{"compound": "amorphous indium-gallium oxide (1:2 In:Ga)", "system": "Ga atom (neighbours O at 1.86, 1.92, 2.11 and 2.25 Å; H at 1.53 Å; nearest metal Ga at 2.85 Å; 1.53 Å from the defect) at an O vacancy holding two H (charge 0; as two H on metals; the missing O was bonded to 2 In and 1 Ga; nearest metals Ga at 1.9 Å, Ga at 2.7 Å, In at 2.9 Å, Ga at 3.2 Å and In at 3.3 Å)", "method": "DFT-r2SCAN", "remark": "not checked against measurements; a learned potential made the glass; with the core hole its sign may differ", "Ga 1s BE shift (initial state only) vs. mean Ga BE of the defect-free film [eV]": 0.14, "initial-state contribution to the Ga 1s binding energy shift, referenced to the same atom with no defect present [eV]": -0.17}
{"compound": "amorphous indium-gallium oxide (1:5 In:Ga)", "system": "Ga atom (bonded to 4 O; 3.44 Å from the defect) at an O vacancy holding one H (charge +1; as H on metal; the missing O was bonded to 3 Ga; nearest metals Ga at 1.7 Å, Ga at 2.1 Å, Ga at 2.2 Å, Ga at 3.4 Å and Ga at 3.6 Å)", "method": "DFT-r2SCAN", "remark": "not checked against measurements; a learned potential made the glass; the structure isn't a minimum in HSE06; without the cell's charged background, about 0.2 eV higher per unit of positive charge; with the core hole its sign may differ", "Ga 1s BE shift (initial state only) vs. mean Ga BE of the defect-free film [eV]": -0.19, "initial-state contribution to the Ga 1s binding energy shift, referenced to the same atom with no defect present [eV]": 0.09}
{"compound": "amorphous Ga2O3", "system": "Ga atom (with a share of the trapped electrons; neighbours O at 1.85, 1.90 and 1.93 Å; nearest metal Ga at 2.47 Å; 3.62 Å from the defect) at interstitial H (charge -1; as a hydroxyl; nearest metals Ga at 2.4 Å, Ga at 2.4 Å, Ga at 2.6 Å, Ga at 2.6 Å and Ga at 2.6 Å)", "method": "DFT-r2SCAN", "remark": "not checked against measurements; a learned potential made the glass; metals trap two of the electrons; includes a lasting rearrangement of the glass; without the cell's charged background, about 0.2 eV higher per unit of positive charge; with the core hole its sign may differ", "Ga 1s BE shift (initial state only) vs. mean Ga BE of the defect-free film [eV]": -0.37, "initial-state contribution to the Ga 1s binding energy shift, referenced to the same atom with no defect present [eV]": 0.14}
{"compound": "amorphous gallium-zinc oxide (5:1 Ga:Zn)", "system": "Ga atom (bonded to 4 O; 3.14 Å from the defect) at an O vacancy with one H 2.2 Å away (charge -1; as H on metal; the missing O was bonded to 2 Ga and 1 Zn; the metals nearest to the vacant site are Ga at 1.6 Å, Ga at 1.7 Å, Zn at 2.4 Å, Ga at 3.0 Å and Ga at 3.1 Å)", "method": "DFT-r2SCAN", "remark": "not checked against measurements; a learned potential made the glass; metals trap two of the electrons; without the cell's charged background, about 0.2 eV higher per unit of positive charge; with the core hole its sign may differ", "Ga 1s BE shift (initial state only) vs. mean Ga BE of the defect-free film [eV]": -0.10, "initial-state contribution to the Ga 1s binding energy shift, referenced to the same atom with no defect present [eV]": 0.00}